Calculated properties

tetragonal Mg4YPt2 (P42/mnm) by r2SCAN meta-GGA → mean density of states in a window of roughly ±0.4 eV centred on EF 0.504 states/eV per atom
trigonal CaIrSn (P31m) by rev-vdW-DF2 → mean density of states in a window of roughly ±0.4 eV centred on EF 0.492 states/eV per atom
rhombohedral Ti8C4N (R-3m) by HSE06 hybrid DFT → mean density of states in a window of roughly ±0.4 eV centred on EF 0.308 states/eV per atom
hexagonal Ni6InSn (P-6m2), In_Ni^0 (site 1 of 2), 24-atom supercell by HSE06 hybrid DFT → mean density of states in a window of roughly ±0.4 eV centred on EF 0.378 states/eV per atom
trigonal TiCrN2 (P-3m1) by TM (remark: not the ground state) → mean density of states in a window of roughly ±0.4 eV centred on EF 0.440 states/eV per atom, spin polarisation in the vicinity of the Fermi level 25.58 %, largest single-site spin moment (m_max) 2.725 μ_B
hexagonal Hf2Zr3Sb3 (P63/mcm), Sb_Zr^0, 32-atom supercell by HSE06 hybrid DFT → mean density of states in a window of roughly ±0.4 eV centred on EF 0.483 states/eV per atom
tetragonal Y2Pd5Ag (I4/mmm) by MS-PBEl → mean density of states in a window of roughly ±0.4 eV centred on EF 0.194 states/eV per atom
hexagonal Mo2Ir3Co3 (P-6m2), W_Mo (site 1 of 2), 1/6 substitution by DFT (PBEsol) → mean density of states in a window of roughly ±0.4 eV centred on EF 0.792 states/eV per atom, spin polarisation in the vicinity of the Fermi level 3.76 %, M_tot per cell 4.527 μ_B, largest single-site spin moment (m_max) 0.582 μ_B
orthorhombic Sr5CaNi3Si9 (Amm2) by r2SCAN meta-GGA → mean density of states in a window of roughly ±0.4 eV centred on EF 0.313 states/eV per atom, mixing enthalpy with respect to P-62m Ca2NiSi3 and P-62m Sr2NiSi3 -6.433 meV atom⁻¹
rhombohedral Sr3SbO6 (R-3), Ba_Sr (site 1 of 2), 1/12 substitution by r2SCAN meta-GGA (remark: doubtful: the average over energy may be far from the value at the Fermi level itself, and can even change the other way) → mean density of states in a window of roughly ±0.4 eV centred on EF 0.811 states/eV per atom
AlB2-type ZrB2, Ag_Zr, 1/8 substitution by r2SCAN meta-GGA → mean density of states in a window of roughly ±0.4 eV centred on EF 0.153 states/eV per atom
tetragonal YZr2N3 (I4/mmm), P_N (next to 1 Y and 5 Zr), 1/15 substitution by HSE06 hybrid DFT → mean density of states in a window of roughly ±0.4 eV centred on EF 0.208 states/eV per atom
tetragonal Ti8N4O (P-4m2), Cl_N (site 2 of 3), 1/8 substitution by HSE12s → mean density of states in a window of roughly ±0.4 eV centred on EF 0.454 states/eV per atom
tetragonal SrLa4 (I4/mmm) by HSE06 hybrid DFT → mean density of states in a window of roughly ±0.4 eV centred on EF 1.243 states/eV per atom
tetragonal CaCoCuGe2 (I-4m2), Ge_Co^0, 25-atom supercell by HSEsol (remark: doubtful: the cells may be in different spin or electronic states, so their differences needn't come from the stated change) → mean density of states in a window of roughly ±0.4 eV centred on EF 0.236 states/eV per atom, spin polarisation in the vicinity of the Fermi level 3.12 %, M_tot per cell 6.448 μ_B, largest single-site spin moment (m_max) 1.687 μ_B
monoclinic TaCoTe2 (P21/c) by DFT-LDA → mean density of states in a window of roughly ±0.4 eV centred on EF 0.724 states/eV per atom